With r2SCAN+rVV10, we obtain for Au2SnMoS6 [#11] a magnetic moment of 0.0 μB/atom.